YScAlN3 [C2/m] by PET-OMat-S (machine-learned potential) → G_VRH 95.91 GPa, aggregate Young's modulus Y (VRH) 243.8 GPa